Computed values

Formula & Symmetry & Functional & Bulk modulus K [GPa] \\
\hline
Mn$_5$SiB$_2$ & I4/mcm, #140 & r2SCAN & 164 \\
CsBi$_3$Ge$_2$As$_6$O$_{24}$ & P$\bar{3}$, #147 & r2SCAN & 117 \\
alpha-Pt$_2$Si & - & r2SCAN & 228 \\
In2TeO6 & P42/mnm & r2SCAN & 184 \\
PbSnS$_2$ & P2$_1$/c, #14 & r2SCAN+rVV10 & 37 \\
CoSbS & P2$_1$3, #198 & r2SCAN+rVV10 & 125 \\
CuBe$_2$ & Fd$\bar{3}$m, #227 & r2SCAN+rVV10 & 148 \\
Ba$_2$HfTaO$_6$ & Fm$\bar{3}$m, #225 & r2SCAN & 183 \\
HgIn4S6 & C2/m & r2SCAN+rVV10 & 63 \\
TiMo$_7$ & P4/mmm, #123 & r2SCAN & 252 \\
Li$_7$MgCu$_4$Ge$_4$ & P$\bar{4}$3m, #215 & PBEsol & 69 \\
WCoB & Pnma, #62 & PBEsol & 358 \\
Ta$_3$VO$_8$ & Cmmm, #65 & r2SCAN & 236 \\
AlReO$_4$ & I$\bar{4}$m2, #119 & r2SCAN & 207 \\
Mg$_3$MoAs$_2$S$_2$ & P6$_3$/mmc, #194 & r2SCAN & 94 \\
CaMg$_4$PdAl & Cmcm, #63 & r2SCAN & 50 \\
MgThV$_2$O$_8$ & P2$_1$, #4 & r2SCAN+U & 52 \\
CaRuO4 & Pbcn & r2SCAN & 86 \\
Ca3SbO & Pm-3m & r2SCAN & 62 \\
ordered Ga$_{0.5}$Al$_{0.5}$F$_3$ & R$\bar{3}$, #148 & r2SCAN & 44 \\
CaCdF$_4$ & I4$_1$/amd, #141 & r2SCAN & 101 \\
Ta$_2$NbB$_3$O$_{12}$ & I4$_1$/amd, #141 & r2SCAN & 293 \\
InMo$_3$Te$_3$ & P6$_3$/m, #176 & r2SCAN+rVV10 & 42 \\
Si$_2$S$_3$ & R$\bar{3}$, #148 & r2SCAN+rVV10 & 25 \\